First-principles data

At the PBEsol level, double perovskite Ba2ScTaO6 (space group Fm-3m) shows a lowest optical phonon at the zone centre (negative if imaginary) of 84.34 cm⁻¹, a mean electronic relative permittivity of 5.009, a long-wavelength refractive index (mean over directions) of 2.238 and a birefringence (extraordinary less ordinary index) of 0.000.

According to r2SCAN, CuPt4 (space group I4/m) has a lowest optical phonon at the zone centre (negative if imaginary) of 98.46 cm⁻¹.

According to SOGGA, BaFe2C2 (space group I4/mmm) (biaxially strained by +3% in the (001) plane) has a lowest optical phonon at the zone centre (negative if imaginary) of 91.07 cm⁻¹.

At the HSE06 level, CrAl3 (space group I4/mmm) (remark: not the ground state; doubtful) shows a lowest optical phonon at the zone centre (negative if imaginary) of 216.5 cm⁻¹.